First-principles data

NiAgC4N4 (Cmcm) | r²SCAN+D3(BJ) | unit-cell edge length a 10.17 angstrom | unit cell dimension b 10.24 angstrom | mass density 2.810 g/cm³ | average nearest-neighbor distance ⟨dNN⟩ 1.319 angstrom
AgCdSeF (P4/nmm) | HSE | DOS near EF (about ±0.2 eV) 0.078 states/eV per atom